NbRhIrIn (I-4m2) / r2SCAN / field gradient Vzz (Nb): -1.13 ×10²¹ V/m² / field gradient's asymmetry (Nb): 0.00 / quadrupole coupling size (Nb): 8.75 MHz / highest NQR line (Nb): 1.46 MHz / field gradient Vzz (Rh): -3.54 ×10²¹ V/m² / field gradient's asymmetry (Rh): 0.00
AuS₂Br (C222₁) / r²SCAN+rVV10 shifted to the HSE06 gap / calculated onset above band gap: 0.08 eV / onset of direct absorption at 10 per μm: 1.82 eV / direct absorption at 589 nm: 22 per μm / efficiency of an ideal solar cell 0.5 μm thick by direct absorption: 29.4 %
VWCr₂ (F-43m) / r2SCAN / unscreened plasma energy of free electrons: 5.48 eV / lowest plasmon: 11.00 eV / sunlight absorbed by an opaque piece: 39 % / daylight through a 10 nm film: 14 % / mean interband ε2 from 800 to 2500 nm: 34
Y₂Ni₃IrAs₄ (P-4m2) / r2SCAN / nearest neighbours (Ni–As): 2.30 Å / nearest neighbours (Ir–As): 2.46 Å / nearest neighbours (Y–As): 3.12 Å
TlMoOI₄ (C2) / r²SCAN+U+rVV10 / field gradient Vzz (Tl): -3.63 ×10²¹ V/m² / field gradient's asymmetry (Tl): 0.90 / field gradient Vzz (Mo): -3.21 ×10²¹ V/m² / field gradient's asymmetry (Mo): 0.89 / quadrupole coupling size (Mo): 1.71 MHz / highest NQR line (Mo): 0.459 MHz
Zr₂NbGe₂ (P4/mbm) / r2SCAN / formation energy: -0.83 eV per atom
PdZn₃ (I4/mmm) / r2SCAN / interband ε2 (0.5 eV): 71 / interband ε2 (0.75 eV): 23 / interband ε2 (1 eV): 11 / interband ε2 (1.25 eV): 6.4 / interband ε2 (1.5 eV): 4.5 / interband ε2 (2 eV): 9.9
ordered In₀.₇₅Ga₀.₂₅N (Cm) / r2SCAN / electrons per atom (filled shells, In 5s): 0.8 / band centre from the valence band top (filled shells, In 5s): -5.75 eV / electrons per atom (filled shells, In 5p): 1.0 / band centre from the valence band top (filled shells, In 5p): -3.13 eV / electrons per atom (filled shells, Ga 4s): 0.8 / band centre from the valence band top (filled shells, Ga 4s): -6.99 eV